Calculated properties

Task: estimate the ωB97M-V//ωB97X-D3(BJ) result for the electron-induced heterolysis SnF(OH) → SnF⁺ + OH⁻ in the gas phase (remark: not checked against measurements).
Answer: thermodynamic threshold (T = 0 K) 9.63 eV

Q: What does ωB97M-V//ωB97X-D3(BJ) give for the gas-phase dissociative ionization e⁻ + TiCl3(OSiMe3) → TiCl3 + OSiMe3⁺ (rearranged) + 2 e⁻ (remark: not checked against measurements)?
A: The thermodynamic threshold (T = 0 K) is 10.57 eV.

Q: What does PBE0-D3(BJ)//ωB97X-D3(BJ) give for the electron-induced heterolytic cleavage SiH(OH)$_3$ → Si(OH)$_3$⁺ + H⁻ in the gas phase (remark: not checked against measurements)?
A: The thermodynamic threshold (T = 0 K) is 10.13 eV.

Task: estimate the CCSD(T)//ωB97X-D3(BJ) result for the CF$_2$OCFCF$_2$⁻ + F fragmentation pathway of electron attachment to an isolated CF$_3$OCF=CF$_2$ molecule (parent molecule: perfluoro(methyl vinyl ether)) (remark: not checked against measurements).
Answer: thermodynamic threshold (T = 0 K) 3.24 eV

Task: estimate the ωB97M-V//ωB97X-D3(BJ) result for electron attachment to an isolated CF$_3$CH$_2$OH molecule with dissociation into neutral CF$_3$CH$_2$ and the OH⁻ anion (parent molecule: 2,2,2-trifluoroethanol) (remark: not checked against measurements).
Answer: thermodynamic threshold (T = 0 K) 2.33 eV

Q: What does CCSD(T)//ωB97X-D3(BJ) give for the electron-induced heterolytic cleavage (COF)$_2$ → OCFCO⁺ + F⁻ in the gas phase (parent molecule: oxalyl fluoride) (remark: not checked against measurements)?
A: The thermodynamic threshold (T = 0 K) is 10.29 eV.

Q: What does B2GP-PLYP-D3(BJ)//ωB97X-D3(BJ) give for the reaction RuFCl(g) + e⁻ → RuF⁻(g) + Cl(g) (remark: not checked against measurements)?
A: The thermodynamic threshold (T = 0 K) is 2.91 eV.

Q: What does r²SCAN-D4//ωB97X-D3(BJ) give for the gas-phase dissociative ionization e⁻ + ZrOBr → ZrO⁺ + Br + 2 e⁻ (remark: not checked against measurements)?
A: The thermodynamic threshold (T = 0 K) is 11.11 eV.

Q: What does PBE0-D3(BJ)//ωB97X-D3(BJ) give for dissociative electron attachment to gas-phase TiH$_3$Cl yielding Cl⁻ and TiH$_3$ (remark: not checked against measurements)?
A: The thermodynamic threshold (T = 0 K) is 0.88 eV.

Task: estimate the r²SCAN-D4//ωB97X-D3(BJ) result for the gas-phase dissociative electron attachment e⁻ + NMe2Pr → CH3NCH2CH2CH3 + CH3⁻ (parent molecule: N,N-dimethylpropylamine) (remark: not checked against measurements).
Answer: thermodynamic threshold (T = 0 K) 2.98 eV

Q: What does PBE0-D3(BJ)//ωB97X-D3(BJ) give for the electron-induced heterolytic cleavage PO$_2$I → POI⁺ + O⁻ in the gas phase (remark: not checked against measurements)?
A: The thermodynamic threshold (T = 0 K) is 13.30 eV.

Q: What does B2GP-PLYP-D3(BJ)//ωB97X-D3(BJ) give for the gas-phase dissociative electron attachment e⁻ + AlH2(hmds) → AlH2⁻ + hmds (hmds: bis(trimethylsilyl)amido) (remark: not checked against measurements)?
A: The thermodynamic threshold (T = 0 K) is 3.93 eV.